Simulation summary

Within PBEsol+DMFT, the HfTaMn2 (110) surface in P4/mmm, No. 123 (d_slab = 8.7 Å) is found to have a largest lasting moment of a d shell in the paramagnet of 1.245 μB, a largest instantaneous moment of a d shell of 2.307 μB and a mass enhancement of the quasiparticles of 1.885.
Y substituting for La in CaLaFe2O6 in Pmn21 (1 in 4) was studied in PBEsol+DMFT, where its largest lasting moment of a d shell in the paramagnet equals 4.190 μB and its largest instantaneous moment of a d shell equals 4.291 μB.
Within PBEsol+DMFT, MnIr3Al2 in P4/mmm, No. 123 is found to have a largest lasting moment of a d shell in the paramagnet of 3.832 μB and a largest instantaneous moment of a d shell of 3.955 μB.
Within PBEsol+DMFT, Ti5Ru4Ga in P4/mmm, No. 123 is found to have a largest lasting moment of a d shell in the paramagnet of 0.134 μB and a largest instantaneous moment of a d shell of 1.609 μB.
HfNi2Si2 in I4/mmm, No. 139 was studied in PBEsol+DMFT, where its largest lasting moment of a d shell in the paramagnet equals 0.048 μB and its largest instantaneous moment of a d shell equals 0.963 μB.
A (001) film of VSiO3 (ca. 10 Å thick, in the ordered crystal's own setting) was studied in PBEsol+DMFT (remark: not the ground state), where its largest lasting moment of a d shell in the paramagnet equals 2.926 μB and its largest instantaneous moment of a d shell equals 3.006 μB.
Within PBEsol+DMFT, 3R-NbSe2 is found to have a largest lasting moment of a d shell in the paramagnet of 0.283 μB, a largest instantaneous moment of a d shell of 1.714 μB and a mass enhancement of the quasiparticles of 1.195.
Neutral Co on the Mo site (CoMo) (site 1 of 4) in Mo15Co in Pm-3m, No. 221 (supercell of 32 atoms) was studied in PBEsol+DMFT, where its largest lasting moment of a d shell in the paramagnet equals 0.921 μB and its largest instantaneous moment of a d shell equals 1.761 μB.
the Co2NiGa3 (110) surface in P4/mmm, No. 123 (d_slab = 7.9 Å) was studied in PBEsol+DMFT, where its largest lasting moment of a d shell in the paramagnet equals 0.529 μB, its largest instantaneous moment of a d shell equals 1.483 μB and its mass enhancement of the quasiparticles equals 1.696.
Within PBEsol+DMFT, a neutral Pd-site vacancy (VPd) in FeCo2PdNi4 in P-4m2, No. 115 (supercell of 32 atoms) is found to have a largest lasting moment of a d shell in the paramagnet of 2.468 μB and a largest instantaneous moment of a d shell of 2.722 μB.
A sheet of CuClI in C2/m, No. 12 (1-layer-thick film) was studied in PBEsol+DMFT, where its largest lasting moment of a d shell in the paramagnet equals 0.036 μB, its largest instantaneous moment of a d shell equals 0.309 μB and its mass enhancement of the quasiparticles equals 1.006.
Co7NiCu4 in P3m1, No. 156 was studied in PBEsol+DMFT, where its largest lasting moment of a d shell in the paramagnet equals 0.766 μB and its largest instantaneous moment of a d shell equals 1.607 μB.
A neutral Mo vacancy (site 1 of 4) in TaMo7 in P4/mmm (32-atom cell) was studied in PBEsol+DMFT, where its largest lasting moment of a d shell in the paramagnet equals 0.108 μB and its largest instantaneous moment of a d shell equals 1.767 μB.
FeVO4 in Imma was studied in PBEsol+DMFT, where its largest lasting moment of a d shell in the paramagnet equals 4.522 μB and its largest instantaneous moment of a d shell equals 4.576 μB.
Pt substituting for Ni (11-fold site) in MnNi5P in P4/mmm (1 in 20) was studied in PBEsol+DMFT, where its largest lasting moment of a d shell in the paramagnet equals 3.682 μB and its largest instantaneous moment of a d shell equals 3.817 μB.
Co2Pt5Ni3 in C2/m was studied in PBEsol+DMFT, where its largest lasting moment of a d shell in the paramagnet equals 1.361 μB, its largest instantaneous moment of a d shell equals 1.825 μB and its mass enhancement of the quasiparticles equals 2.279.
The (101) surface of RuNi2Ga3 in P4/mmm (8.4 Å film) was studied in PBEsol+DMFT, where its largest lasting moment of a d shell in the paramagnet equals 0.158 μB, its largest instantaneous moment of a d shell equals 1.469 μB and its mass enhancement of the quasiparticles equals 1.275.
NbTl2F4 in Fmmm, No. 69 was studied in PBEsol+DMFT, where its largest lasting moment of a d shell in the paramagnet equals 0.942 μB and its largest instantaneous moment of a d shell equals 1.261 μB.
Within PBEsol+DMFT, a neutral Mo-site vacancy (VMo) in Ta3Mo in P4/nmm, No. 129 (supercell of 32 atoms) is found to have a largest lasting moment of a d shell in the paramagnet of 0.100 μB and a largest instantaneous moment of a d shell of 1.712 μB.
ScVF6 in Fm-3m was studied in PBEsol+DMFT, where its largest lasting moment of a d shell in the paramagnet equals 1.961 μB and its largest instantaneous moment of a d shell equals 2.079 μB.
A Zn substitutional on Fe (ZnFe) in fct FePt (with 12.5% zinc) was studied in PBEsol+DMFT, where its largest lasting moment of a d shell in the paramagnet equals 2.730 μB and its largest instantaneous moment of a d shell equals 2.914 μB.
Within PBEsol+DMFT, Al substituting for Fe in FePd2Au in P4/mmm (1 in 8) is found to have a largest lasting moment of a d shell in the paramagnet of 2.868 μB and a largest instantaneous moment of a d shell of 2.995 μB.
Within PBEsol+DMFT, Fe2ZnAl in P4/mmm is found to have a largest lasting moment of a d shell in the paramagnet of 1.669 μB and a largest instantaneous moment of a d shell of 2.197 μB.
Within PBEsol+DMFT, the (001) surface of CrIr4 in I4/m (3.8 Å film) is found to have a largest lasting moment of a d shell in the paramagnet of 3.819 μB and a largest instantaneous moment of a d shell of 4.007 μB.